Computed values

Q: What does r2SCAN on HSE06 geometries give for the F_O–La_Hf complex in ferroelectric orthorhombic HfO2 (charge -1, spin 1/2, on the O site with 3 Hf at a mean 2.10 Å, about C1 symmetry, nucleus: La with 7 O at 2.20 to 2.77 Å and 1 F at 2.47 Å, part of the defect, 3.82 Å from the atom with the most spin) (remark: hardly checked against measurements for such a metal; this charge is never the stable one; the electron may be partly the host's own; the isotropic part lacks core polarization)?
A: The ¹³⁹La isotropic hyperfine coupling constant is 3.58 MHz and the anisotropic HF constant b of ¹³⁹La (defined by A∥ = a + 2b) is 0.86 MHz.

Task: estimate the DFT-r2SCAN result for a vacant In site near the interface of HfO2 with In-terminated InAs(001) (within the InAs layer, 0.2 Å from its lower (001) face (cation-terminated) adjoining HfO2 at interface 2, first shell 2 As + 3 O) (remark: one site in one model; shallow levels aren't counted; includes a wider rearrangement of the stack; the defect moves or rebonds away from this site).
Answer: stable charge state q for EF anywhere in the InAs band gap 1 e

Q: What does G0W0@ωB97X-D3(BJ)//ωB97X-D3(BJ) give for gaseous C2F5CH2OH (name: 2,2,3,3,3-pentafluoro-1-propanol) (remark: not checked against measurements)?
A: The binding energy of occupied level 12, counted from the highest, with levels of like energy grouped is 20.9 eV, the binding energy of occupied level 13, counted from the highest, with levels of like energy grouped is 21.1 eV, the binding energy of occupied level 14, counted from the highest, with levels of like energy grouped is 22.6 eV, the binding energy of occupied level 15, counted from the highest, with levels of like energy grouped is 24.3 eV, the binding energy of occupied level 16, counted from the highest, with levels of like energy grouped is 26.3 eV and the binding energy of occupied level 17, counted from the highest, with levels of like energy grouped is 33.1 eV.

Q: What does DFT-PBEsol give for a kink in the [1-10]-directed step bounding the (110) terrace of Cu in Fm-3m (stepped and kinked (10 11 -2) surface, not reconstructed, inter-kink distance = 10.1 Å, terrace width = 9.4 Å, at the Cu site coordinated by 10 atoms within 3.03 Å)?
A: The outward displacement from the bulk position normal to the vicinal surface is 0.02 angstrom, the mean signed deviation of bond lengths from their bulk values is -0.4 % and the occupied d-band center relative to the Fermi level is -2.69 eV.

Q: What does HISS give for hydrogen interstitial close to the amorphous ZrO2/amorphous Al2O3 interface (site in a-Al2O3 at 0.3 Å from interface no. 2, bound to 1 O in the +1 state and to 2 Zr in the -1 state) (remark: one site in one model; shallow levels aren't counted)?
A: The stable defect charge at EF − EV = 0, with EV that of a-ZrO2 is 1 e and the equilibrium charge state at EF = EC in a-ZrO2 is -1 e.

Q: What does LAK ΔSCF on r2SCAN geometries give for a Ga atom (with a share of the trapped electrons; neighbours O at 1.93, 1.94 and 2.00 Å; nearest metal In at 2.66 Å; 2.24 Å from the defect) at an O vacancy holding one H (charge -1; as H on metal; the missing O was bonded to 2 In and 1 Ga; nearest metals In at 2.0 Å, Ga at 2.2 Å, In at 2.3 Å, In at 3.4 Å and Ga at 3.6 Å) in amorphous oxide with a metal composition of In:Ga:Zn = 3:1:1 (remark: not checked against measurements; a learned potential made the glass; metals trap two of the electrons, and in HSE06 such forms are almost never as stable as charge +1; without the cell's charged background, about 0.2 eV higher per unit of positive charge)?
A: The gallium 2p core-level binding energy minus its mean value in the film without defects is 0.07 eV.

Q: What does rev-vdW-DF2 give for the reaction NiCp(NO)* → Ni(NO)* + (Cp)* on Si-terminated NiSi2(111) precovered with 15.6 Si per nm² (1.15 nm² cell) (remark: this method missed its lab check on clean surfaces' barriers; the surface itself rearranges; the clean surface was searched harder than the layer; only an estimate, as no saddle converged)?
A: The change in transition-state energy from the clean surface, with both energies relative to the gas is 0.98 eV.

Task: estimate the HSE06 on r2SCAN geometries result for a metal with a share of the trapped electrons at an O vacancy holding one H (charge -1; with two electrons trapped on metals) in amorphous gallium zinc oxide with an atomic Ga:Zn ratio of 5:1 (remark: such values missed their lab check; a learned potential made the glass; some sites include a lasting rearrangement of the glass).
Answer: mean absolute value of the quadrupole coupling C_Q of ⁷¹Ga at the 5 sites bonded to 4 O atoms 20.9 MHz

Q: What does r2SCAN+rVV10//rev-vdW-DF2 give for atomic I adsorbed on Rh(111) precovered with 9.9 CO per nm² (1.01 nm² cell) (remark: the same calculation in rev-vdW-DF2 missed its lab check on clean surfaces; the slab's lower magnetic state isn't used)?
A: The ΔE_ads (negative for stable adsorption) is -2.66 eV and the coverage-induced change in adsorption energy from the clean surface (positive if weaker) is 0.96 eV.

Task: estimate the r2SCAN+rVV10 result for initially bare a-Al2O3 with 7.2 HCl adsorbed per nm² (simulation cell with a 1.11 nm² cross-section parallel to the surface) (remark: a rebuilt layer, which a real surface needn't reach; one patch of a glass that a learned potential made).
Answer: average Bader charge before modification on lifted surface Al bonded to 2 added Cl 2.57 e, Bader charge after modification (mean), lifted surface Al bonded to 2 added Cl 2.53 e, ⟨d(Al–O)⟩ before modification (unbroken back bonds, lifted surface Al bound to 2 added Cl) 1.759 angstrom and final mean length of the Al–O back bonds that survive modification, for surface Al lifted and bonded to 2 added Cl 1.833 angstrom

Task: estimate the HSE06 (relaxed in HSE06) result for H_i in a-In-Sn-Zn-O (In:Sn:Zn = 4:1:1) (150-atom model no. 1, EF = E_CBM, chemical potential from ½H2) (remark: a learned potential made the glass; the activation energy is too high, to judge by measurements on In-Ga-Zn oxides).
Answer: E_f + Em (lowest formation energy, long-range migration barrier), q = +1 -0.13 eV

Q: What does ωB97M-V//r2SCAN+rVV10 give for Si(100)-(2×1) with one NH2 and one H on each dimer (NH2 all on the same side of the row) and adsorbed CO2 (undissociated, 0.85 molecules/nm²) (remark: not checked against measurements; at best metastable, as a reacted form is lower in r2SCAN+rVV10)?
A: The binding energy to the surface (negative if bound) is -0.26 eV.

Q: What does rev-vdW-DF2 give for an ordered monolayer of the carboxylic acid C8H8O2 (R-COOH → RCOO* + ½ H2, R = benzyl) on bare (110)-oriented RuAl surface (molecules packed at 3.99 per nm², 2 to a cell) (remark: r2SCAN+rVV10's magnetism here may be an artefact)?
A: The mean molecule–substrate bond count is 2 per molecule, the average O(molecule)–Al(surface) bond distance is 1.90 angstrom and the average O(molecule)–Ru(surface) bond distance is 2.13 angstrom.

Task: estimate the rev-vdW-DF2 result for an ordered monolayer of the thiol C12H10S (R-SH → RS* + ½ H2, R = biphenyl-4-yl) on bare Al(111) (4.84 molecules per nm², 2 per cell) (remark: this kind of calculation missed its lab check).
Answer: film thickness from the topmost atom of the uncoated substrate to the topmost atom of the monolayer, ignoring hydrogen 10.2 angstrom

Task: estimate the DFT-r2SCAN result for one Br atom captured by the N monovacancy in Mo1 N1 in Pnma (6 Mo and 8 N around Br, counting N vacancy formation relative to pure N, Br supplied by HBr with loss of H2) (remark: not checked against measurements; the defect's cell may have distorted, which slightly raises its energy).
Answer: solution energy without ZPE correction 6.55 eV and heat of solution with zero-point correction 6.57 eV

Q: What does LAK on r2SCAN geometries give for AlSb (F-43m) with Cd on 1.56% of the Al sites (2.7×10²⁰ cm⁻³) (periodic array of neutral dopants, at the undoped r2SCAN+rVV10 lattice, no spin-orbit coupling) (remark: the same calculation in HSE06 missed its lab check)?
A: The hole Drude effective mass is 0.449 m0 and the ħω_p is 0.907 eV.

Q: What does RPBE//r2SCAN+rVV10 give for the etch step (*N)2SiF2 + HF(g) + NH3(g) → (*N)SiF3 + *NH + NH3(g) (HF breaking the Si-N back bond, with NH3 as the proton's relay; once the site has reacted with 1 HF) on amorphous Si3N4 with 4.3 NH2 and 4.3 NH per nm² (at the Si that starts bonded to F at 1.59, F at 1.61, N at 1.73 and N at 1.75 Å, whose 1.75 Å bond breaks, 1.16 nm² cell) (remark: r2SCAN+rVV10 missed its lab check on barriers; a lower path may exist; a proton is already shared or passed in the adsorbed state; its edge-sharing tetrahedra may be unusually reactive; one patch of a glass that a learned potential made; one site of one small amorphous model; the surface is metastable, as it has a lower form)?
A: The E_act (adsorbed reactants → TS) is 1.56 eV.

Q: What does DD-PBE0 on HSE06 geometries give for Fe on Hf's site in HfSiO4 in I41/amd (charge +1, spin 7/2, about C1 symmetry)?
A: The net spin magnetization summed over all Fe sites is 4.36 electrons, the net spin magnetization summed over all Hf sites is -0.01 electrons, the net spin magnetization summed over all O sites is 2.65 electrons and the net spin magnetization summed over all Si sites is 0.01 electrons.

Task: estimate the optB88-vdW//rev-vdW-DF2 result for the reaction CO* → C* + O* on Mo(110) precovered with 2.3 acac per nm² (1.75 nm² cell, acac: acetylacetonate) (remark: the same calculation in rev-vdW-DF2 missed its lab check on clean surfaces' barriers; the layer has a lower arrangement that the search missed; the clean surface's cell may differ in width).
Answer: change in transition-state energy from the clean surface, with both energies relative to the gas -0.06 eV

Task: estimate the transition-state theory on RPBE//r2SCAN+rVV10 result for the reaction SiH2Cl2(g) + H* → SiH2Cl* + HCl(g) (exchange with a surface group; the two bonds swap partners) at a surface Si atom on 3C-SiC(001)-2×1:H (cell cross-section 1.52 nm² parallel to the surface) (remark: not checked against measurements).
Answer: log10 of the number of barrier crossings per second per free site from the gas at 1 Torr, 1100 °C -8.8, log10 of the number of barrier crossings per second per free site from the gas at 1 Torr, 1350 °C -7.0 and log10 of the number of barrier crossings per second per free site from the gas at 1 Torr, 1600 °C -5.6

Q: What does r2SCAN+rVV10 on rev-vdW-DF2 geometries give for an ordered monolayer of the carboxylic acid C13H23F3O2 (R-COOH → RCOO* + ½ H2, R = 12,12,12-trifluorododecyl) on bare W(110) surface (remark: not checked against measurements; a small difference, which magnifies errors; at one density or more, a carboxylate has bent over, and binds through its carbon too)?
A: The reaction energy per additional molecule as coverage goes from 3.54 to 4.04 nm⁻² (negative if favourable) is -2.1 eV and the reaction energy per additional molecule as coverage goes from 4.04 to 4.72 nm⁻² (negative if favourable) is -4.0 eV.

Q: What does PBEsol ΔSCF on HSE06 geometries give for an In atom (bonded to 5 O at 2.08 to 2.17 Å; 5.2 Å from the defect's centre; 1.2 Å into the amorphous InGaZnO4 from the interface) at an O vacancy with added H (charge +3; 2.4 Å into the amorphous InGaZnO4 from the interface) in a stack of a-SiO2/a-InGaZnO4 stack (model 2) (remark: atoms' shifts narrowly missed their lab check; one small model of the interface; includes a wider rearrangement of the stack; an unsure alignment; atoms move off their sites; the passivant doesn't stay bonded at the defect)?
A: The indium 3d binding energy minus its average over the interior of the amorphous InGaZnO4 lacking the defect is 0.43 eV, the initial-state part of ΔEB(In 3d) w.r.t. the mean EB of interior sites in amorphous InGaZnO4 with the defect absent is 0.25 eV and the final-state contribution to the In 3d core-level shift relative to the mean line inside defect-free amorphous InGaZnO4 is 0.18 eV.

Task: estimate the PBEsol ΔSCF on r2SCAN+rVV10 geometries result for a C atom (bonded to 3 H and N; one of 8 alike) of intact adsorbed Hf(NMe2)4 on structurally distorted (100)-oriented cubic TaN with a bare surface (surface concentration Γ = 0.65 nm⁻²) (remark: not checked against measurements; the thin slab distorts; the surface is metastable, as it has a lower form; the slab is probably too thin, so it may be 0.4 eV off; the hole is probably overscreened in this small cell; a charge-transfer final state, so the main line may lie higher).
Answer: core-level C 1s binding-energy shift (relative to C bonded to 3 H and N in gaseous Hf(NMe2)4, a mean over 8 such atoms, after adding the adsorbate-free surface's work function) -0.42 eV

Task: estimate the r2SCAN+rVV10 on r2SCAN geometries result for an extra Sn atom in organosilicate glass (SiCOH) with one methyl group to three Si (net charge +2, Fermi energy at midgap, cell average over ground-state sites) (remark: not checked against measurements; the glass is a bond-switching model).
Answer: solution energy relative to bulk Sn 3.35 eV and solution energy relative to an isolated Sn atom -0.04 eV

Q: What does DFT-r2SCAN give for an O atom (bonded to 3 In and 1 Zn; 2.73 Å from the defect) at an O vacancy holding one H (charge +1; as H on metal; the missing O was bonded to 3 In and 1 Zn; nearest metals In at 2.2 Å, In at 2.3 Å, Zn at 2.5 Å, In at 2.6 Å and Ga at 3.3 Å) in amorphous In-Ga-Zn oxide (In:Ga:Zn = 4:1:1) (remark: not checked against measurements; a learned potential made the glass; without the cell's charged background, about 0.2 eV higher per unit of positive charge; with the core hole its sign may differ)?
A: The ΔEB(O 1s, initial state) with respect to the pristine-film O average is 0.41 eV and the initial-state O 1s core-level binding energy shift relative to the same atom in the defect-free structure is 0.06 eV.

Task: estimate the ωB97M-V//ωB97X-D3(BJ) result for the gas-phase protolysis VOCl3 + HI → VOCl2I + HCl (remark: this method missed its lab check on transition metals' reaction enthalpies).
Answer: molar reaction enthalpy ΔrH at T = 298 K 4.7 kJ/mol, reaction free energy ΔG at 100 °C and 1 bar 1.9 kJ/mol, reaction free energy ΔG at 200 °C and 1 bar 1.3 kJ/mol, reaction free energy ΔG at 300 °C and 1 bar 0.8 kJ/mol and reaction free energy ΔG at 400 °C and 1 bar 0.2 kJ/mol

Task: estimate the harmonic transition-state theory on r2SCAN+rVV10//rev-vdW-DF2 result for the reaction H2* → 2 H* on Ir(211) precovered with 2.2 hfac per nm² (1.82 nm² cell, hfac: hexafluoroacetylacetonate) (remark: the same calculation in rev-vdW-DF2 missed its lab check on clean surfaces' barriers; it may split as it lands; the saddle is mainly another motion than the bond's breaking).
Answer: log10 of the forward rate constant in s⁻¹ at 200 °C 12.9, log10 of the forward rate constant in s⁻¹ at 300 °C 12.9 and log10 of the forward rate constant in s⁻¹ at 400 °C 13.0

Task: estimate the DFT-r2SCAN result for In_i migration in Ga1 P1 (path: the lowest for long-range travel, charge +1) (remark: a rival form or path lies close; not checked against measurements).
Answer: migration volume (positive if pressure raises the barrier) -0.4 Å3, minimum ∂Em/∂ε_biax over orientations, (001) plane, tensile strain positive -7 meV/%, rate of change of the diffusion barrier with equibiaxial tensile strain in the (001) plane, highest value over orientations 21 meV/%, min. dE_m/dε over orientations (uniaxial stress ∥ [110], tensile ε > 0) -42 meV/% and largest (most positive) strain coefficient of the migration energy among orientations, under uniaxial tension along [110] 51 meV/%

Q: What does ωB97M-V/C-PCM//B3LYP-D4 give for the aqueous cleavage of the Si-H bond of SiF3-H by HF2⁻ with NH4⁺ (3 further explicit waters, etchant at 1 mol/L, its parts already together, associative path) (remark: this method missed its lab check; in ωB97M-V/SMD it lies below a neighboring minimum, so is no barrier from that side)?
A: The ΔG(isolated reactants → TS3) at 25 °C with Si-O bond breaking and H transfer in TS3 is 0.1 kJ/mol.

Task: estimate the DFT-HSE06 result for Mn on Pt's site in free-standing monolayer 1T-PtSe2.
Answer: stable defect charge q (EF = midgap) 0.00 e, stable charge state, max. 0.00 e and lowest accessible stable charge state q -1 e

Q: What does r2SCAN+rVV10 give for (0001)-oriented WZ GaN between two shorted SrNbO3(001) electrodes terminated by SrO planes (8 cation planes thick, cubic perovskite SrNbO3 strained to fit the film, abrupt single-domain model, planes counted from the interface that the polarization points away from) (remark: not checked against measurements; an electrode reconstructed)?
A: The polar cation–anion offset (out of plane, cation plane no. 7) is 0.60 angstrom and the polar cation–anion offset (out of plane, cation plane no. 8) is 0.58 angstrom.

Task: estimate the DFT-HSE06 result for Si on Hf's site next to a vacancy of O in HfZrO4 in Pc (on the O site with 2 Hf + 1 Zr neighbours at a mean 2.11 Å, net spin 0 μB at charge +2 and 1 μB at charge +1) (remark: one charge is never the lowest (negative U); from an extrapolated curve; such barriers missed their lab check, and real ones can be far lower).
Answer: classical activation energy for electron capture at charge +2, from the CC diagram 0.02 eV